DFT results

TiNbO4 (Pmma), (100) surface, 5.8 Å film | DFT (LDA) (remark: doubtful) | work function 4.5 eV
ZrCuSn (P31m) | r²SCAN+SOC | near-Fermi-level density of states (DOS, window half-width ≈ 0.4 eV) 0.428 states/eV per atom
K2MgH4(001) surface (I4/mmm), 20.1 Å film | hybrid DFT (HSE06) | surface formation energy 0.1 J/m2
MnFe2Co3Ni4 (Pmm2) | DFT (r2SCAN) | magnetic moment per atom 1.8 μB per atom